crystal  symmetry  measured  functional  result
rhombohedral NaCoSeS  R3m  -  r²SCAN  electron effective mass for density of states calculations 1.7 mₑ; N_C (300 K) 5.6e+19 cm^-3; splitting between the lowest and second-lowest conduction bands 1.10 eV; hole effective mass m_p* 4.6 mₑ; m*_DOS,h 9.9 mₑ; N_V (300 K) 7.9e+20 cm^-3
tetragonal K2TiI2Cl4  I4/mmm  -  r2SCAN+rVV10  electron effective mass for density of states calculations 8.9 mₑ; N_C (300 K) 6.6e+20 cm^-3; splitting between the lowest and second-lowest conduction bands 0.00 eV; hole effective mass m_p* 1.4 mₑ; m*_DOS,h 2.0 mₑ; N_V (300 K) 7.2e+19 cm^-3
RbHgIrCl6  P312  -  r2SCAN+rVV10  electron effective mass for density of states calculations 1.2 mₑ; N_C (300 K) 3.2e+19 cm^-3; splitting between the lowest and second-lowest conduction bands 0.29 eV; hole effective mass m_p* 6.3 mₑ; m*_DOS,h 12 mₑ; N_V (300 K) 1e+21 cm^-3
K3Tb2TmSe6  C2/m  -  r2SCAN+rVV10  electron effective mass for density of states calculations 1.4 mₑ; N_C (300 K) 4e+19 cm^-3; splitting between the lowest and second-lowest conduction bands 0.39 eV; hole effective mass m_p* 0.69 mₑ; m*_DOS,h 1.3 mₑ; N_V (300 K) 3.9e+19 cm^-3
monoclinic ZnNi4O5  C2/m  -  r2SCAN+U  electron effective mass for density of states calculations 0.30 mₑ; N_C (300 K) 4.2e+18 cm^-3; separation between the lowest conduction band and the next one of the same spin 0.54 eV; hole effective mass m_p* 1.8 mₑ; m*_DOS,h 4.9 mₑ; N_V (300 K) 2.7e+20 cm^-3
rhombohedral Sr2Pb7O16  R-3  -  r²SCAN  electron effective mass for density of states calculations 0.15 mₑ; N_C (300 K) 1.5e+18 cm^-3; splitting between the lowest and second-lowest conduction bands 2.71 eV; hole effective mass m_p* 2.6 mₑ; m*_DOS,h 10 mₑ; N_V (300 K) 8.2e+20 cm^-3
Se  P212121  Se (trigonal, P3121): hole mass 1.4 m_e (density-of-states)  r2SCAN+rVV10  electron effective mass for density of states calculations 4.3 mₑ; N_C (300 K) 2.3e+20 cm^-3; splitting between the lowest and second-lowest conduction bands 0.00 eV; hole effective mass m_p* 3.8 mₑ; m*_DOS,h 5.8 mₑ; N_V (300 K) 3.5e+20 cm^-3
monoclinic KS2AtO8  C2/m  -  r²SCAN  electron effective mass for density of states calculations 11 mₑ; N_C (300 K) 9e+20 cm^-3; splitting between the lowest and second-lowest conduction bands 0.45 eV; hole effective mass m_p* 8.1 mₑ; m*_DOS,h 11 mₑ; N_V (300 K) 9.7e+20 cm^-3
orthorhombic Na2NiSnF8  Cmmm  -  r2SCAN+U  electron effective mass for density of states calculations 0.80 mₑ; N_C (300 K) 1.8e+19 cm^-3; separation between the lowest conduction band and the next one of the same spin 0.44 eV; m*_DOS,h 26 mₑ; N_V (300 K) 3.3e+21 cm^-3; VB1–VB2 splitting in the spin channel of the VBM 0.12 eV
cubic TiFeRuGe  F-43m  -  r²SCAN  electron effective mass for density of states calculations 8.2 mₑ; N_C (300 K) 5.9e+20 cm^-3; splitting between the lowest and second-lowest conduction bands 0.00 eV; hole effective mass m_p* 0.31 mₑ; m*_DOS,h 0.66 mₑ; N_V (300 K) 1.3e+19 cm^-3
cubic silver hexafluoroantimonate  Fm-3m  -  r²SCAN  electron effective mass for density of states calculations 0.59 mₑ; N_C (300 K) 1.1e+19 cm^-3; splitting between the lowest and second-lowest conduction bands 4.54 eV; hole effective mass m_p* 3.6 mₑ; m*_DOS,h 15 mₑ; N_V (300 K) 1.4e+21 cm^-3
NpIClF  R3m  -  r2SCAN+rVV10  electron effective mass for density of states calculations 24 mₑ; N_C (300 K) 2.9e+21 cm^-3; separation between the lowest conduction band and the next one of the same spin 0.00 eV; E_CBM(opposite spin) − E_CBM 0.79 eV; m*_DOS,h 41 mₑ; N_V (300 K) 6.5e+21 cm^-3
C13H9Cu2N3O4  Pc  -  r2SCAN+rVV10  electron effective mass for density of states calculations 2.8 mₑ; N_C (300 K) 1.2e+20 cm^-3; splitting between the lowest and second-lowest conduction bands 0.00 eV; m*_DOS,h 23 mₑ; N_V (300 K) 2.8e+21 cm^-3; energy offset between the first and second valence bands 0.00 eV
Ga(SO4)F  P-1  -  r²SCAN  electron effective mass for density of states calculations 0.59 mₑ; N_C (300 K) 1.1e+19 cm^-3; splitting between the lowest and second-lowest conduction bands 2.15 eV; hole effective mass m_p* 4.8 mₑ; m*_DOS,h 5.8 mₑ; N_V (300 K) 3.5e+20 cm^-3
rhombohedral Cs4Na2ScGaF12  R-3m  -  r²SCAN  electron effective mass for density of states calculations 1.5 mₑ; N_C (300 K) 4.7e+19 cm^-3; splitting between the lowest and second-lowest conduction bands 0.04 eV; m*_DOS,h 26 mₑ; N_V (300 K) 3.4e+21 cm^-3; energy offset between the first and second valence bands 0.05 eV
monoclinic KTl2Br4  P2/m  -  r2SCAN+rVV10  electron effective mass for density of states calculations 2.3 mₑ; N_C (300 K) 8.8e+19 cm^-3; separation between the lowest conduction band and the next one of the same spin 3.03 eV; hole effective mass m_p* 4.6 mₑ; m*_DOS,h 8.2 mₑ; N_V (300 K) 5.9e+20 cm^-3
KHgCl3  C2/m  -  r2SCAN+rVV10  electron effective mass for density of states calculations 0.55 mₑ; N_C (300 K) 1e+19 cm^-3; splitting between the lowest and second-lowest conduction bands 0.83 eV; hole effective mass m_p* 2.5 mₑ; m*_DOS,h 3.7 mₑ; N_V (300 K) 1.8e+20 cm^-3
triclinic (NH4)2Co[B6O7(OH)6]2·4H2O  P-1  -  r2SCAN+U+rVV10  electron effective mass for density of states calculations 15 mₑ; N_C (300 K) 1.5e+21 cm^-3; separation between the lowest conduction band and the next one of the same spin 1.05 eV; E_CBM(opposite spin) − E_CBM 1.21 eV; m*_DOS,h 15 mₑ; N_V (300 K) 1.4e+21 cm^-3
monoclinic Cs3TmSc2Te6  C2/m  -  r2SCAN+rVV10  electron effective mass for density of states calculations 1.5 mₑ; N_C (300 K) 4.4e+19 cm^-3; splitting between the lowest and second-lowest conduction bands 0.17 eV; hole effective mass m_p* 0.48 mₑ; m*_DOS,h 1.0 mₑ; N_V (300 K) 2.5e+19 cm^-3
GaBr2F  Pnna  -  r2SCAN+rVV10  electron effective mass for density of states calculations 0.50 mₑ; N_C (300 K) 8.8e+18 cm^-3; splitting between the lowest and second-lowest conduction bands 0.22 eV; hole effective mass m_p* 2.6 mₑ; m*_DOS,h 3.0 mₑ; N_V (300 K) 1.3e+20 cm^-3
tetragonal Ba2Sr2Sb2S  I4/mmm  -  r2SCAN+rVV10  electron effective mass for density of states calculations 0.36 mₑ; N_C (300 K) 5.4e+18 cm^-3; splitting between the lowest and second-lowest conduction bands 0.58 eV; hole effective mass m_p* 0.69 mₑ; m*_DOS,h 1.6 mₑ; N_V (300 K) 5.2e+19 cm^-3
triclinic Li2Fe(CO3)(PO4)  P-1  -  r2SCAN+U  electron effective mass for density of states calculations 28 mₑ; N_C (300 K) 3.7e+21 cm^-3; separation between the lowest conduction band and the next one of the same spin 0.03 eV; hole effective mass m_p* 33 mₑ; m*_DOS,h 14 mₑ; N_V (300 K) 1.3e+21 cm^-3
orthorhombic FrK3S2  Pmc21  -  r2SCAN+rVV10  electron effective mass for density of states calculations 0.30 mₑ; N_C (300 K) 4.2e+18 cm^-3; splitting between the lowest and second-lowest conduction bands 1.01 eV; hole effective mass m_p* 3.0 mₑ; m*_DOS,h 2.6 mₑ; N_V (300 K) 1.1e+20 cm^-3
tetragonal Ba4P2O  I4/mmm  -  r2SCAN+rVV10  electron effective mass for density of states calculations 0.34 mₑ; N_C (300 K) 5e+18 cm^-3; splitting between the lowest and second-lowest conduction bands 0.58 eV; hole effective mass m_p* 0.55 mₑ; m*_DOS,h 1.2 mₑ; N_V (300 K) 3.2e+19 cm^-3
tetragonal PaNS  P4/nmm  -  r²SCAN  electron effective mass for density of states calculations 0.95 mₑ; N_C (300 K) 2.3e+19 cm^-3; splitting between the lowest and second-lowest conduction bands 0.50 eV; hole effective mass m_p* 0.29 mₑ; m*_DOS,h 0.48 mₑ; N_V (300 K) 8.3e+18 cm^-3
monoclinic Ca2ScVO6  P21/c  -  r²SCAN  electron effective mass for density of states calculations 2.6 mₑ; N_C (300 K) 1.1e+20 cm^-3; splitting between the lowest and second-lowest conduction bands 0.00 eV; hole effective mass m_p* 4.8 mₑ; m*_DOS,h 11 mₑ; N_V (300 K) 8.7e+20 cm^-3
triclinic C10H8N8  P-1  -  r2SCAN+rVV10  electron effective mass for density of states calculations 16 mₑ; N_C (300 K) 1.6e+21 cm^-3; splitting between the lowest and second-lowest conduction bands 0.00 eV; hole effective mass m_p* 3.4 mₑ; m*_DOS,h 3.5 mₑ; N_V (300 K) 1.7e+20 cm^-3
finnemanite (Pb5As3O9Cl)  -  -  r²SCAN  electron effective mass for density of states calculations 1.3 mₑ; N_C (300 K) 3.6e+19 cm^-3; splitting between the lowest and second-lowest conduction bands 0.20 eV; hole effective mass m_p* 4.4 mₑ; m*_DOS,h 9.9 mₑ; N_V (300 K) 7.8e+20 cm^-3
cubic Rb4CaCd3F12  Im-3m  -  r²SCAN  electron effective mass for density of states calculations 0.52 mₑ; N_C (300 K) 9.4e+18 cm^-3; splitting between the lowest and second-lowest conduction bands 2.69 eV; hole effective mass m_p* 1.1 mₑ; m*_DOS,h 1.1 mₑ; N_V (300 K) 2.8e+19 cm^-3
monoclinic K3TeCl  P21/m  -  r2SCAN+rVV10  electron effective mass for density of states calculations 0.41 mₑ; N_C (300 K) 6.5e+18 cm^-3; splitting between the lowest and second-lowest conduction bands 1.27 eV; hole effective mass m_p* 1.3 mₑ; m*_DOS,h 6.8 mₑ; N_V (300 K) 4.5e+20 cm^-3
Ca3Ce2PuN6  C2/m  -  r²SCAN  electron effective mass for density of states calculations 10 mₑ; N_C (300 K) 8.1e+20 cm^-3; separation between the lowest conduction band and the next one of the same spin 0.01 eV; E_CBM(opposite spin) − E_CBM 0.14 eV; hole effective mass m_p* 1.7 mₑ; m*_DOS,h 1.5 mₑ
monoclinic (CO2)(Cl2)  C2/m  -  r2SCAN+rVV10  electron effective mass for density of states calculations 12 mₑ; N_C (300 K) 9.8e+20 cm^-3; splitting between the lowest and second-lowest conduction bands 2.96 eV; hole effective mass m_p* 4.3 mₑ; m*_DOS,h 12 mₑ; N_V (300 K) 9.9e+20 cm^-3